Computed values

According to r²SCAN, KNaGdScS₄ in P2/m, monoclinic has a density ρ of 3.52 g/cm3, an energy relative to competing phases of 27 meV per atom and a cohesive energy (E_coh) of 4.77 eV per atom.
According to r²SCAN, Pt₅ZnAs in P4/mmm, tetragonal has a density ρ of 16.90 g/cm3, an energy relative to competing phases of -6 meV per atom, a cohesive energy (E_coh) of 5.01 eV per atom and an electronic DOS g(EF) of 0.45 per eV per atom.